aminated monoclinic HfO₂(001) with 3.8 × 10¹⁴ cm⁻² bridging NH₂ and 3.8 × 10¹⁴ cm⁻² bridging OH, Cl atom (in ClMoO2; bonded to Mo) of the adsorbed product of the step N-H* + MoO2Cl2 → N-MoO2Cl* + HCl, coverage 0.95 per nm² by HSE06 ΔSCF on r2SCAN+rVV10 geometries (remark: its lab check passed, but had no case like this; the surface is metastable, as it has a lower form; the product may have lower forms) -> core-level Cl 2p3/2 binding energy (from the vacuum level of the adsorbate-free surface, calibrated to one measured line) 203.24 eV
hydroxylated beta-Ga₂O₃ (010) surface with 5.8 terminal and 5.8 bridging OH groups per square nanometre, reaction O-InMe(dmp)* + H2O → O-In(OH)(dmp)* + CH4 (co-reactant's ligand exchange; following O-H* + InMe2(dmp) → O-InMe(dmp)* + CH4; the grafted In is bonded to two OH of the surface; dmp = 3-dimethylaminopropyl), 1.37 nm² cell by transition-state theory on rev-vdW-DF2//r2SCAN+rVV10 (remark: r2SCAN+rVV10 missed its lab check on barriers; a higher saddle may lie on the way; the barrier may be largely the molecule's release from another site) -> log10 of the rate constant of crossing the barrier in s⁻¹ (from the adsorbed state, 300 °C) 1.4, log10 of the rate constant of crossing the barrier in s⁻¹ (from the adsorbed state, 400 °C) 3.0
α-cristobalite SiO₂(101) with 4.9 × 10¹⁴ NH₂ cm⁻², etch step (*O)3Si(NH2) + H2O(g) → (*O)2Si(NH2)(OH) + *OH (H2O breaking the Si-O back bond), 1.63 nm² cell by RPBE//r2SCAN+rVV10 (remark: r2SCAN+rVV10 missed its lab check on barriers; the surface is metastable, as it has a lower form) -> activation barrier (from the adsorbed state) 1.75 eV, transition-state energy (relative to the separated reactants) 1.65 eV, reverse barrier 1.24 eV
first-order saddle point on the gas-phase ligand-exchange pathway from Ga(CH₃)₃ + SiCl(CH₃)₃ to Ga(CH₃)₂Cl + Si(CH₃)₄, singlet path by ωB97X-D3(BJ) -> Ga-C distance (breaking bond) 2.09 Å, Ga-C Mayer bond order (breaking bond) 0.66, Si-Cl distance (breaking bond) 2.46 Å, Si-Cl Mayer bond order (breaking bond) 0.54, Ga-Cl distance (forming bond) 2.35 Å, Ga-Cl Mayer bond order (forming bond) 0.52
BN (F-43m), Cr on B's site, charge 0, spin 3/2, about C2v symmetry, nucleus: B with 4 N at 1.49 to 1.58 Å, 2.64 Å from the atom with the most spin, mean of 2 alike by HSE06 (remark: in a test radical the isotropic part was over 25% off the all-electron value) -> principal ¹¹B hyperfine value (smallest in size) 0.93 MHz, principal ¹¹B hyperfine value (middle in size) 1.42 MHz, principal ¹¹B hyperfine value (largest in size) 4.87 MHz, core-polarization part of the isotropic ¹¹B hyperfine coupling -0.01 MHz
surface step chd* → cyclo[CH₂CHCHCHCHCH]* + H* on the Rh(111) surface carrying 3.0 preadsorbed CH₂CHCH₂ per nm², 1.01 nm² cell, chd: 1,3-cyclohexadiene by harmonic transition-state theory on rev-vdW-DF2 (remark: this method missed its lab check on clean surfaces' barriers; the layer rearranges into a higher form than its reference, and a lower one may exist; the barrier may be too high, as the path starts above the reactants' lowest state; may be too fast, as any rise to the separated fragments isn't counted) -> log10 of the forward rate constant in s⁻¹ (200 °C) 10.8, log10 of the forward rate constant in s⁻¹ (300 °C) 11.2, log10 of the forward rate constant in s⁻¹ (400 °C) 11.5
bare (110)-oriented W, band of the C-C stretch of CH bonded to two C and W (mixed with the bend of CH bonded to two C and two W; bend of CH bonded to two C and W; the highest in wavenumber of 3 such; one mode per cell) at the reacting site after the step aniline → NHPh* + H* (aniline dissociates at a bond to H), 1.1 nm² cell by r2SCAN+rVV10 (remark: not checked against measurements; the product may have lower forms) -> infrared intensity (per cell, field normal to the surface) 0.0 km/mol
clean (10-10)-oriented AlN surface, reaction GeH4(g) → GeH3* + H* (dissociative adsorption; GeH3 goes to the N atom and H to the Al atom) at two bonded surface atoms (bare Al and bare N), 1.23 nm² cell by transition-state theory on RPBE//r2SCAN+rVV10 (remark: r2SCAN+rVV10 missed its lab check on barriers) -> log10 of the rate of crossing the barrier in s⁻¹ (from the gas at 1 Torr, per free site, 1100 °C) 1.3, log10 of the rate of crossing the barrier in s⁻¹ (from the gas at 1 Torr, per free site, 1350 °C) 1.6, log10 of the rate of crossing the barrier in s⁻¹ (from the gas at 1 Torr, per free site, 1600 °C) 1.9
bilayer of GaSe-type Ga2SeTe (Te-Ga-Ga-Se from the bottom) on SnSe2 in AbC AccA stacking, sites lettered from the bottom, anions in capitals, strained to a common lattice by rev-vdW-DF2 with spin-orbit coupling (remark: not checked against measurements; rough, as the gap is nearly or fully closed) -> valence band maximum relative to the vacuum above (at Γ) -5.143 eV, share of the valence band maximum on layer 1 from the bottom 1 %, share of the valence band maximum on layer 2 from the bottom 99 %, conduction band minimum relative to the vacuum above (at M) -5.423 eV, share of the conduction band minimum on layer 1 from the bottom 93 %, share of the conduction band minimum on layer 2 from the bottom 7 %
magnesium monoxide (Fm-3m), Mg vacancy next to Al substituting for Mg (V_Mg–Al_Mg), in its lowest form at each charge by HSE06 (remark: the supercell may bias an open shell's anisotropy; not checked against measurements) -> lowest principal value of the elastic dipole (positive if it expands the crystal) (charge 0) -3.9 eV, middle principal value of the elastic dipole (positive if it expands the crystal) (charge 0) -3.2 eV, highest principal value of the elastic dipole (positive if it expands the crystal) (charge 0) -1.3 eV
Cu at the Mo(110)/TaN(0001) coincidence interface with N-terminated WC-type TaN, one solute atom per 1.05 nm², matched at 15:14 surface cells, rotated by 0.4°, TaN strained by 1.4% and -0.7% by PBEsol (remark: the same calculation in r2SCAN missed its lab check; an idealized interface, with no sites tried inside the TaN; the fracture surfaces are metastable) -> Rice-Wang change in the work of separation per solute atom (negative if embrittling) (solute on the TaN fracture surface) -0.20 eV
amorphous gallium-zinc oxide (1:2 Ga:Zn), Zn atom (bonded to 4 O; 3.53 Å from the defect) at an O vacancy (charge +2; the missing O was bonded to 1 Ga and 2 Zn; nearest metals Zn at 1.7 Å, Ga at 2.6 Å, Zn at 3.1 Å, Zn at 3.2 Å and Ga at 3.3 Å) by LAK on r2SCAN geometries (remark: such values missed their lab check; a learned potential made the glass) -> quadrupole coupling C_Q of ⁶⁷Zn 27.3 MHz